With HSE, we obtain for FePt2Cd (space group P4/mmm) an enthalpy of formation of -0.52 eV per atom.
With vdW-DF-cx, we obtain for YAgTe2 (space group R3m) an enthalpy of formation of -0.60 eV per atom.
Calculations on Pt5W (space group R32) with SevenNet-0 (machine-learned potential) yield an enthalpy of formation of -0.23 eV per atom.
Calculations on CuAgIn2S2Se2 (space group P1) with DFT-LDA yield an enthalpy of formation of -0.45 eV per atom.
Calculations on Pd2ScSi2 (space group I4/mmm) with r²SCAN yield an enthalpy of formation of -0.86 eV per atom.
With GGA-PBEsol, we obtain for InAg2KCl6 (space group R-3) an enthalpy of formation of -1.07 eV per atom.
Calculations on AlNaAsH (space group P6_3mc) with r²SCAN yield an enthalpy of formation of -0.56 eV per atom.
With BEEF-vdW, we obtain for MoNbSe2Te2 (space group P3m1) (remark: doubtful) an enthalpy of formation of -0.50 eV per atom.